{"formula": "Ta(110) under 3% of biaxial tension", "xc": "r²SCAN+rVV10", "E_d − E_F (outermost-layer Ta atoms) [eV]": 1.22}